Calculated properties

1. Hf2PNS (space group P3m1, #156): r2SCAN+rVV10 density 8.66 g/cm³, energy above competing phases 45 meV/atom, cohesive energy 6.67 eV/atom, states at Fermi level 0.12 per eV per atom
2. Y2ZnNiSe5 (space group C2/m): r2SCAN+rVV10 density 5.09 g/cm³, energy above competing phases 108 meV/atom, cohesive energy 4.57 eV/atom, states at Fermi level 0.05 per eV per atom
3. CuSe4S2Br2 (space group P-1, #2): r2SCAN+rVV10 density 4.42 g/cm³, energy above competing phases 33 meV/atom, cohesive energy 2.77 eV/atom
4. VMg5O6 (space group P4/mmm, #123): r2SCAN+U density 3.93 g/cm³, energy above competing phases 8 meV/atom
5. InAuBaO4 (space group P-1, #2): r²SCAN density 7.26 g/cm³, energy above competing phases 98 meV/atom, cohesive energy 4.34 eV/atom
6. Sn2CdAs (space group P-3m1, #164): r2SCAN+rVV10 density 5.81 g/cm³, energy above competing phases 20 meV/atom, cohesive energy 2.90 eV/atom, states at Fermi level 0.05 per eV per atom
7. B2O3 (space group P63): r2SCAN+rVV10 density 1.11 g/cm³, energy above competing phases 103 meV/atom, cohesive energy 6.71 eV/atom [lab value: B2O3 (amorphous): density = 1.81 g/cm³ (298 K); B2O3 (phase not stated): cohesive energy = 754.43 kcal/mol (single crystal, atomization enthalpy at 298.15 K)]
8. Pd3CoY4Sb4 (space group P-43m, #215): r2SCAN+rVV10 density 7.37 g/cm³, energy above competing phases 77 meV/atom, cohesive energy 4.99 eV/atom, states at Fermi level 0.28 per eV per atom
9. PdNi3Cr3 (space group I4/mmm, #139): r²SCAN density 8.43 g/cm³, energy above competing phases 37 meV/atom, cohesive energy 4.08 eV/atom, states at Fermi level 0.95 per eV per atom
10. orthorhombic manganese monophosphide (space group Pnma, #62): r2SCAN+rVV10 density 5.85 g/cm³, cohesive energy 4.10 eV/atom, states at Fermi level 0.464 per eV per atom [lab value: density = 5.71 g/cm³]
11. Si2As2O7 (space group P-3): r2SCAN+rVV10 density 3.02 g/cm³, cohesive energy 5.42 eV/atom
12. Si3BN5 (space group P-3): r²SCAN density 2.96 g/cm³, energy above competing phases 54 meV/atom, cohesive energy 6.15 eV/atom
13. ZnCd2MgSi4As8 (space group P-4, #81): HSE06 density 4.58 g/cm³, energy above competing phases 7 meV/atom
14. V2PdMgO6 (space group P1, #1): r2SCAN+U density 4.99 g/cm³, energy above competing phases 166 meV/atom
15. RuSnNi2O6 (space group P21/m, #11): r2SCAN+U+rVV10 density 6.83 g/cm³, energy above competing phases 63 meV/atom, states at Fermi level 0.12 per eV per atom
16. MoY2N3 (space group Immm, #71): r²SCAN density 6.44 g/cm³, energy above competing phases 149 meV/atom, cohesive energy 6.09 eV/atom, states at Fermi level 0.43 per eV per atom